Simulation summary

We ran GGA-PBEsol on a 2D form of Ni₂NbTe₂Se (P2₁/m, No. 11) (1L) and found that its work function is 4.60 eV.
We ran GGA-PBEsol on a (100)-oriented Pt₇ZrSi₂ surface (I4/mmm, No. 139) (7.9 Å slab) and found that its work function is 5.07 eV.
We ran PBEsol+D3 on a (010)-oriented Sn₄CaSe₆ surface (Cmm2, No. 35) (8.8 Å slab) and found that its work function is 5.04 eV.
When a (11-20)-oriented GaIn₄Te₃Se₂ surface (R-3m, No. 166) (8.4 Å slab) is calculated with r2SCAN+SOC, the work function is 4.48 eV.
We ran r²SCAN on a (001)-oriented Pt₈Ir surface (I4/mmm, No. 139) (7.8 Å slab) and found that its work function is 5.70 eV.
When a (010)-oriented ZnRb₂Ge surface (Cmcm, No. 63) (19.6 Å slab) is calculated with GGA-PBEsol, the work function is 2.53 eV.
We ran r2SCAN+rVV10 on a 2D form of FeTaTe₂ (P3m1, No. 156) (1L) and found that its work function is 4.38 eV.
When a (100)-oriented RuV₇ surface (I4/mmm, No. 139) (10.5 Å slab) is calculated with r2SCAN+SOC, the work function is 4.79 eV.
When a (100)-oriented IrNb₈ surface (I4/mmm, No. 139) (4.8 Å slab) is calculated with HSE, the work function is 3.74 eV.
We ran MS1 on a (311)-oriented SrBa surface (Fd-3m, No. 227) (11.5 Å slab) and found that its work function is 2.37 eV.
When the (101) surface of Ta3WMo2 (P4/mmm) (6.1 Å film) is calculated with r²SCAN, the work function is 3.85 eV.
When the (001) surface of MgV5Ru6 (Immm) (6.3 Å film) is calculated with GGA-PBEsol, the work function is 4.98 eV.
We ran HSE on a (100)-oriented Sn₃CuAu₂ surface (C2/m, No. 12) (13.0 Å slab) and found that its work function is 4.56 eV.
When a (100)-oriented CuZrSi₂ surface (P4/nmm, No. 129) (5.5 Å slab) is calculated with GGA-PBEsol, the work function is 4.29 eV.
When the (110) surface of Ca8Ga2Si (C2/m) (9.9 Å film) is calculated with HSE, the work function is 2.84 eV.
We ran GGA-PBEsol on a (110)-oriented Cu₅Ag surface (P4/mmm, No. 123) (3.7 Å slab) and found that its work function is 4.79 eV.
We ran GGA-PBEsol on a (10-11)-oriented AlGa₂Ca₄ surface (R-3m, No. 166) (8.7 Å slab) and found that its work function is 2.87 eV.
When a (100)-oriented SnNi₅ surface (Cmmm, No. 65) (3.7 Å slab) is calculated with r²SCAN (remark: doubtful), the work function is 4.67 eV.
When a (100)-oriented InPd₂Ti₂ surface (P4/mbm, No. 127) (3.7 Å slab) is calculated with SOGGA, the work function is 4.01 eV.
When a thin (110)-oriented layer of GaZn₂Y₃ (thickness ~8 Å, Sn replacing the outermost Ga atoms) is calculated with HSEsol, the work function is 3.88 eV.
We ran r²SCAN on the (100) surface of Pt2CuGa (I4/mmm) (6.0 Å film) and found that its work function is 4.95 eV.
We ran LDA on a (101)-oriented Al₃ZnRu₂ surface (P4/mmm, No. 123) (11.7 Å slab) and found that its work function is 4.21 eV.
We ran GGA-PBEsol on a (0001)-oriented Co₃Cr surface (P6₃/mmc, No. 194) (7.8 Å slab) (remark: doubtful) and found that its work function is 5.17 eV.
When a (100)-oriented GaBa surface (I4/mmm, No. 139) (3.7 Å slab) is calculated with HSE, the work function is 3.44 eV.